Computed values

At the PBEsol (partly with r2SCAN force constants) + T-matrix and Boltzmann transport level, Sb incorporated on the B sublattice in cubic boron monoarsenide (F-43m, no. 216) (charge +2, no free-carrier scattering, 1e20 defects/cm³) (remark: the same calculation in r2SCAN missed its lab check on dopants that give free carriers; from a small supercell, whose images affect the defect strongly) shows a mean defect-induced phonon scattering rate at 1.5 THz of 1.2 ns⁻¹, a mean defect-induced phonon scattering rate at 2 THz of 7.0 ns⁻¹, a mean defect-induced phonon scattering rate at 3 THz of 270 ns⁻¹, a mean defect-induced phonon scattering rate at 4 THz of 70 ns⁻¹, a mean defect-induced phonon scattering rate at 6 THz of 54 ns⁻¹ and a mean defect-induced phonon scattering rate at 8 THz of 36 ns⁻¹.

According to rev-vdW-DF2//r2SCAN+rVV10, MoF6 on an unpassivated rutile SnO2(110) surface (coverage 0.78 per nm², reacted: split into MoF5 (on O and Sn) and F (on Sn), 1 Mo-F bond opened) (remark: not checked against measurements; depends on the slab's thickness; other products may be lower) has a reactive adsorption energy from the gas (negative if exothermic) of -1.85 eV.

At the CCSD(T)//ωB97X-D3(BJ) level, the gas-phase reaction e + ClO2F → ClOF + O⁺ + 2e (remark: not checked against measurements) shows a 0 K thermochemical limit for the reaction of 16.49 eV.

According to ωB97M-V/SMD//B3LYP-D4, the aqueous-phase reaction of F⁻ with SiH2(OSiH3)–OSiH3 (HSQ cluster model) that breaks the Si–O bond (3 further explicit waters, etchant at 1 mol/L, associative path) (remark: this method missed its lab check) has a ΔG_RC relative to isolated reactants (T = 25 °C) of 45.2 kJ mol⁻¹, a Gibbs free energy change for forming the intermediate adduct from the separated reactants at 25 °C of 21.5 kJ mol⁻¹ and a relative free energy of the product complex (PC) at 25 °C, with the sum of the isolated reactants set to zero of 35.3 kJ mol⁻¹.

At the scalar-relativistic CCSD(T) level, a pair of neutral Nb and Ta atoms in vacuum (lowest electronic state found, relative to the separate atoms) (remark: not checked against measurements) shows an interaction energy at a separation of 0.4 Å of 6892.2 eV, an interaction energy at a separation of 0.45 Å of 4833.4 eV, an interaction energy at a separation of 0.5 Å of 3402.8 eV, an interaction energy at a separation of 0.6 Å of 1780.7 eV, an interaction energy at a separation of 0.7 Å of 1009.4 eV and an interaction energy at a separation of 0.8 Å of 594.6 eV.

At the B3LYP-D4/C-PCM with no outer waters level, aqueous-phase [Ga(C7H6N2)(H2O)5]3+ (octahedral, singlet, ligand bound by 1 ring N, protonated at ring N; ligand, in any protonation state: benzimidazole) shows an oxygen–hydrogen bond length for the most positive hydrogen of 0.974 Å, a zero-point vibrational energy of 651.6 kJ mol⁻¹ and a co-ordination number of the gallium centre of 6.

At the rev-vdW-DF2//r2SCAN+rVV10 level, NO adsorbed on fluorinated rutile TiO2(110), with 5.2 terminal F and 5.2 bridging F per nm² (coverage 0.87 per nm², intact) (remark: not checked against measurements; the gap nearly closes, so it's sensitive to the cell and method; depends on the slab's thickness; the surface is metastable, as it has a lower form) shows an adsorption energy, negative when adsorption is favourable of -0.52 eV.

At the GGA-PBEsol level, the C interstitial in C54-titanium disilicide (in the lowest form on its migration path) (remark: a rival form or path lies close; not checked against measurements) shows an Ω_rel of 2.1 Å³.

According to ωB97M-V//ωB97X-D3(BJ), I atom loss from gas-phase AlFI2⁻ to give AlFI⁻ (remark: not checked against measurements) has an E_diss at 0 K of 2.32 eV.

At the ωB97M-V//ωB97X-D3(BJ) level, H2CS⁺ formation from gas-phase CH2SH (e⁻ + CH2SH → H2CS⁺ + H + 2e⁻) (parent molecule: sulfanylmethyl radical) (remark: not checked against measurements) shows a 0 K thermochemical limit for the reaction of 11.14 eV.

At the HSE06 on r2SCAN geometries level, an In atom (neighbours O at 2.06, 2.12, 2.16, 2.19 and 2.20 Å; nearest metal Ga at 2.90 Å; 4.35 Å from the defect) at an O vacancy (charge +1; the missing O was bonded to 2 In and 1 Ga; nearest metals Ga at 1.8 Å, In at 2.2 Å, In at 2.6 Å, In at 3.2 Å and In at 3.4 Å) in amorphous In-Ga-O with In:Ga = 2:1 (remark: not checked against measurements; a learned potential made the glass; it may ionize in a larger cell; this method's Ga and In couplings were 30 to 70% too small in two measured radicals; the isotropic part lacks core polarization; this form is never the stable one in HSE06) shows an a_iso(¹¹⁵In) of 128 MHz, a ¹¹⁵In hyperfine coupling tensor principal component (smallest in magnitude) of 125 MHz, a principal hyperfine parameter A_ii of ¹¹⁵In (second largest in magnitude) of 125 MHz and a principal hyperfine parameter A_ii of ¹¹⁵In (largest in magnitude) of 133 MHz.

At the LAK ΔSCF on r2SCAN geometries level, an O atom (neighbours Ga at 1.87 Å (which has 4 O), Ga at 1.90 Å (4 O), In at 2.23 Å (5 O), In at 2.62 Å (5 O); 2.4 Å from the defect) at an O vacancy holding one H (charge +1; as H on metal; the missing O was bonded to 3 In; nearest metals In at 2.0 Å, In at 2.2 Å, In at 2.2 Å, Ga at 3.0 Å and Zn at 3.1 Å) in In-Ga-Zn oxide (amorphous, 4:2:3 metal atomic ratio) (remark: not checked against measurements; a learned potential made the glass; without the cell's charged background, about 0.2 eV higher per unit of positive charge) shows an O 1s BE shift vs. mean O BE of the defect-free film of 0.56 eV.